First-principles data

According to r²SCAN, monoclinic BLiO2 has a magnetic moment of 0.0 μ_B/atom.